Computed values

the gas-phase reaction GeMe3(hfac) → GeMe3 + hfac, hfac: hexafluoroacetylacetonato
functional: a collision-limit estimate on PBE0-D3(BJ)
remark: not checked against measurements
log₁₀ of the upper-bound high-pressure-limit rate coefficient in s⁻¹ at 200 °C: -19.3
log₁₀ of the upper-bound high-pressure-limit rate coefficient in s⁻¹ at 300 °C: -12.4
log₁₀ of the upper-bound high-pressure-limit rate coefficient in s⁻¹ at 400 °C: -7.5

gas-phase reaction Mg(allyl)2 → Mg(allyl) + allyl
functional: a collision-limit estimate on ωB97M-V//PBE0-D3(BJ)
remark: not checked against measurements
log₁₀ of the upper-bound high-pressure-limit rate coefficient in s⁻¹ at 200 °C: -6.0
log₁₀ of the upper-bound high-pressure-limit rate coefficient in s⁻¹ at 300 °C: -1.6
log₁₀ of the upper-bound high-pressure-limit rate coefficient in s⁻¹ at 400 °C: 1.5

the gas-phase reaction Rh(thd)(cod) → Rh(cod) + thd, cod: 1,5-cyclooctadiene, thd: 2,2,6,6-tetramethyl-3,5-heptanedionato
functional: a collision-limit estimate on r2SCAN-D4//PBE0-D3(BJ)
remark: not checked against measurements
log₁₀ of the upper-bound high-pressure-limit rate coefficient in s⁻¹ at 200 °C: -25.9
log₁₀ of the upper-bound high-pressure-limit rate coefficient in s⁻¹ at 300 °C: -17.4
log₁₀ of the upper-bound high-pressure-limit rate coefficient in s⁻¹ at 400 °C: -11.4

the gas-phase reaction [Mg(vinyl)2]2 → 2 Mg(vinyl)2
functional: a collision-limit estimate on r2SCAN-D4//PBE0-D3(BJ)
remark: not checked against measurements
log₁₀ of the upper-bound high-pressure-limit rate coefficient in s⁻¹ at 200 °C: 3.2
log₁₀ of the upper-bound high-pressure-limit rate coefficient in s⁻¹ at 300 °C: 6.1
log₁₀ of the upper-bound high-pressure-limit rate coefficient in s⁻¹ at 400 °C: 8.1

the gas-phase reaction WF5(OH) → WF5 + OH
functional: a collision-limit estimate on ωB97M-V//PBE0-D3(BJ)
remark: not checked against measurements
log₁₀ of the upper-bound high-pressure-limit rate coefficient in s⁻¹ at 200 °C: -24.3
log₁₀ of the upper-bound high-pressure-limit rate coefficient in s⁻¹ at 300 °C: -16.9
log₁₀ of the upper-bound high-pressure-limit rate coefficient in s⁻¹ at 400 °C: -11.7

the gas-phase reaction PbCl2 → PbCl + Cl
functional: a collision-limit estimate on ωB97M(2)//PBE0-D3(BJ)
remark: not checked against measurements; spin-orbit coupling is treated only roughly
log₁₀ of the upper-bound high-pressure-limit rate coefficient in s⁻¹ at 200 °C: -20.0
log₁₀ of the upper-bound high-pressure-limit rate coefficient in s⁻¹ at 300 °C: -13.7
log₁₀ of the upper-bound high-pressure-limit rate coefficient in s⁻¹ at 400 °C: -9.4

the gas-phase reaction NiI2 → NiI + I
functional: a collision-limit estimate on ωB97M-V//PBE0-D3(BJ)
remark: not checked against measurements; spin-orbit coupling is treated only roughly
log₁₀ of the upper-bound high-pressure-limit rate coefficient in s⁻¹ at 200 °C: -6.9
log₁₀ of the upper-bound high-pressure-limit rate coefficient in s⁻¹ at 300 °C: -2.9
log₁₀ of the upper-bound high-pressure-limit rate coefficient in s⁻¹ at 400 °C: 0.0

gas-phase reaction GeHF3 → GeHF2 + F
functional: a collision-limit estimate on ωB97M(2)//PBE0-D3(BJ)
remark: not checked against measurements
log₁₀ of the upper-bound high-pressure-limit rate coefficient in s⁻¹ at 200 °C: -41.2
log₁₀ of the upper-bound high-pressure-limit rate coefficient in s⁻¹ at 300 °C: -30.9
log₁₀ of the upper-bound high-pressure-limit rate coefficient in s⁻¹ at 400 °C: -23.7

the gas-phase reaction Ru(thd)3 → Ru(thd)2 + thd, thd: 2,2,6,6-tetramethyl-3,5-heptanedionato
functional: a collision-limit estimate on PBE0-D3(BJ)
remark: not checked against measurements
log₁₀ of the upper-bound high-pressure-limit rate coefficient in s⁻¹ at 200 °C: -13.9
log₁₀ of the upper-bound high-pressure-limit rate coefficient in s⁻¹ at 300 °C: -7.5
log₁₀ of the upper-bound high-pressure-limit rate coefficient in s⁻¹ at 400 °C: -3.0

gas-phase reaction V(NHMe)4 → V(NHMe)3 + NHMe
functional: a collision-limit estimate on r2SCAN-D4//PBE0-D3(BJ)
remark: not checked against measurements
log₁₀ of the upper-bound high-pressure-limit rate coefficient in s⁻¹ at 200 °C: -14.3
log₁₀ of the upper-bound high-pressure-limit rate coefficient in s⁻¹ at 300 °C: -8.3
log₁₀ of the upper-bound high-pressure-limit rate coefficient in s⁻¹ at 400 °C: -4.1

gas-phase reaction BF → B + F
functional: a collision-limit estimate on ωB97M-V//PBE0-D3(BJ)
remark: not checked against measurements
log₁₀ of the upper-bound high-pressure-limit rate coefficient in s⁻¹ at 200 °C: -68.3
log₁₀ of the upper-bound high-pressure-limit rate coefficient in s⁻¹ at 300 °C: -53.6
log₁₀ of the upper-bound high-pressure-limit rate coefficient in s⁻¹ at 400 °C: -43.2

the gas-phase reaction CdH2 → CdH + H
functional: a collision-limit estimate on PBE0-D3(BJ)
remark: not checked against measurements
log₁₀ of the upper-bound high-pressure-limit rate coefficient in s⁻¹ at 200 °C: -15.1
log₁₀ of the upper-bound high-pressure-limit rate coefficient in s⁻¹ at 300 °C: -9.5
log₁₀ of the upper-bound high-pressure-limit rate coefficient in s⁻¹ at 400 °C: -5.6